First-principles data

Zn7S5SeTe (R3m) / HSE06 / lattice constant a 3.935 Å / lattice constant c 67.71 Å / density 4.523 g/cm³ / mean distance to the nearest neighbour 2.377 Å / shortest distance from S to its first shell of neighbours 2.334 Å / longest distance from S to its first shell of neighbours 2.388 Å
Ti2MoN3 (Immm), at 3 GPa / r²SCAN / lattice constant a 2.971 Å / lattice constant b 4.249 Å / lattice constant c 9.139 Å / density 6.728 g/cm³ / mean distance to the nearest neighbour 2.096 Å / shortest distance from N to its first shell of neighbours 2.073 Å
SrCuTeO₆ (No. 149) / r²SCAN / lattice constant a 5.097 Å / lattice constant c 5.426 Å / density 5.098 g/cm³ / mean distance to the nearest neighbour 1.990 Å
CuBeSe2 (I-42d), +0.5% uniaxial strain along [110] / r²SCAN / lattice constant a 5.376 Å / lattice constant c 10.38 Å / density 5.107 g/cm³ / mean distance to the nearest neighbour 2.267 Å / shortest distance from Cu to its first shell of neighbours 2.372 Å / longest distance from Cu to its first shell of neighbours 2.374 Å
In2Ga4AlP7 (R3m), at 3 GPa / HSE06 / lattice constant a 3.903 Å / lattice constant c 67.19 Å / density 4.228 g/cm³ / mean distance to the nearest neighbour 2.360 Å / shortest distance from P to its first shell of neighbours 2.330 Å / longest distance from P to its first shell of neighbours 2.520 Å
ZrNbMn2 (I41/amd), no spin / GGA-PBEsol / lattice constant a 6.169 Å / lattice constant c 12.31 Å / density 8.336 g/cm³ / mean distance to the nearest neighbour 2.620 Å
TaVAl₆ intermetallic (No. 123) / r²SCAN / lattice constant a 3.792 Å / lattice constant c 8.368 Å / density 5.434 g/cm³ / mean distance to the nearest neighbour 2.681 Å
Co₅Pd₂Ni₅ intermetallic (No. 12), (010) biaxial strain, ε = -1% / r²SCAN / lattice constant a 10.42 Å / lattice constant b 3.677 Å / lattice constant c 7.924 Å / density 9.765 g/cm³ / mean distance to the nearest neighbour 2.418 Å / shortest distance from Ni to its first shell of neighbours 2.382 Å
Ru9Pt (P-6m2), at 10 GPa / r²SCAN / lattice constant a 2.689 Å / lattice constant c 21.33 Å / density 13.74 g/cm³ / mean distance to the nearest neighbour 2.609 Å / shortest distance from Pt to its first shell of neighbours 2.689 Å / longest distance from Pt to its first shell of neighbours 2.744 Å
LaCe₂Fe₃Ge₉ (lanthanum cerium iron germanide) (No. 42), (001) biaxial strain, ε = +1% / r²SCAN / lattice constant a 6.123 Å / lattice constant b 18.38 Å / lattice constant c 9.831 Å / density 7.447 g/cm³ / mean distance to the nearest neighbour 2.452 Å / shortest distance from Ge to its first shell of neighbours 2.246 Å
Nb₃Mo₂Ru intermetallic (No. 65) / r²SCAN / lattice constant a 4.519 Å / lattice constant b 13.59 Å / lattice constant c 6.401 Å / density 9.660 g/cm³ / mean distance to the nearest neighbour 2.762 Å / shortest distance from Ru to its first shell of neighbours 2.764 Å
Ni₂Se (nickel selenide) (No. 63), uniaxial strain ∥ [001]: +1% / r2SCAN+rVV10 / lattice constant a 3.521 Å / lattice constant b 14.40 Å / lattice constant c 3.617 Å / density 7.109 g/cm³ / mean distance to the nearest neighbour 2.288 Å / shortest distance from Ni to its first shell of neighbours 2.276 Å
SiSn (I-4), -1.6% biaxial strain in the (001) plane / HSE06 / lattice constant a 9.296 Å / lattice constant c 6.062 Å / density 4.653 g/cm³ / mean distance to the nearest neighbour 2.495 Å / shortest distance from Sn to its first shell of neighbours 2.583 Å / longest distance from Sn to its first shell of neighbours 2.769 Å
Bi₂CF₂ (No. 164) / r2SCAN+rVV10 / lattice constant a 3.762 Å / lattice constant c 6.791 Å / density 9.334 g/cm³ / mean distance to the nearest neighbour 2.488 Å
Fe₇Ni intermetallic (No. 47), (100) biaxial strain, ε = -2% / GGA-PBEsol / lattice constant a 2.884 Å / lattice constant b 3.874 Å / lattice constant c 7.762 Å / density 8.608 g/cm³ / mean distance to the nearest neighbour 2.408 Å / shortest distance from Ni to its first shell of neighbours 2.415 Å
SrCaIrPtSn₄ (No. 38), (001) biaxial strain, ε = +0.5% / r²SCAN / lattice constant a 7.684 Å / lattice constant b 4.395 Å / lattice constant c 11.26 Å / density 8.649 g/cm³ / mean distance to the nearest neighbour 2.848 Å / shortest distance from Sr to its first shell of neighbours 3.122 Å
tungsten thiotetrabromide (No. 2) / HSE06+D3 / lattice constant a 6.602 Å / lattice constant b 7.739 Å / lattice constant c 8.624 Å / density 4.464 g/cm³ / mean distance to the nearest neighbour 2.317 Å / shortest distance from Br to its first shell of neighbours 2.431 Å; vs measured: WSBr4 (P21/c): density 5.06 g/cm³ (single crystal, X-ray density, X-ray diffraction)
C7H11NO5 (P-1), -1% uniaxial strain along [010] / r2SCAN+D3(BJ) / lattice constant a 6.628 Å / lattice constant b 6.929 Å / lattice constant c 9.758 Å / density 1.531 g/cm³ / mean distance to the nearest neighbour 1.093 Å / shortest distance from C to its first shell of neighbours 1.079 Å
Au2Pb3 (P63/mmc), -0.5% biaxial strain in the (0001) plane / r²SCAN / lattice constant a 4.731 Å / lattice constant c 13.95 Å / density 12.47 g/cm³ / mean distance to the nearest neighbour 2.934 Å / shortest distance from Au to its first shell of neighbours 2.873 Å / longest distance from Au to its first shell of neighbours 3.086 Å
LiAl2TaO6 (R-3) / HSE06 / lattice constant a 4.964 Å / lattice constant c 14.26 Å / density 5.531 g/cm³ / mean distance to the nearest neighbour 1.860 Å
Al₂TaC₂ (aluminum tantalum carbide) (No. 71), at 4.5 GPa / r²SCAN / lattice constant a 3.071 Å / lattice constant b 3.995 Å / lattice constant c 9.446 Å / density 7.420 g/cm³ / mean distance to the nearest neighbour 2.043 Å / shortest distance from Ta to its first shell of neighbours 2.170 Å
Sr₂LaFe₃O₉ (strontium lanthanum iron oxide) (No. 164) / r²SCAN / lattice constant a 5.449 Å / lattice constant c 6.668 Å / density 6.060 g/cm³ / mean distance to the nearest neighbour 2.080 Å / shortest distance from Fe to its first shell of neighbours 1.918 Å / longest distance from Fe to its first shell of neighbours 1.932 Å
Al₅Ga₂P₆As (No. 160), at 2 GPa / HSE06 / lattice constant a 3.858 Å / lattice constant c 66.15 Å / density 3.126 g/cm³ / mean distance to the nearest neighbour 2.355 Å / shortest distance from As to its first shell of neighbours 2.392 Å / longest distance from As to its first shell of neighbours 2.432 Å
Ni3Sn-type Ti₃In, (0001) biaxial strain, ε = +0.5% / r²SCAN / lattice constant a 5.932 Å / lattice constant c 4.760 Å / density 5.917 g/cm³ / mean distance to the nearest neighbour 2.928 Å / shortest distance from Ti to its first shell of neighbours 2.924 Å / longest distance from Ti to its first shell of neighbours 2.990 Å; vs measured: unstrained Ti3In (D0_19 (Ni3Sn type), P63/mmc): a = 5.92 Å (298 K, X-ray diffraction)